Computed values

[r²SCAN] InNa₄SbO₆ in C2, #5: Sb 5p orbital occupancy per atom = 1.1, DOS-weighted average of E − E_VBM over occupied Sb 5p states = -3.64 eV, O 2p orbital occupancy per atom = 5.1, DOS-weighted average of E − E_VBM over occupied O 2p states = -1.50 eV
[r²SCAN] Sc3Zn3In2 in Cmcm: In 5p orbital occupancy per atom = 3.1, In 5p-band center vs. EF (occupied states) = -2.63 eV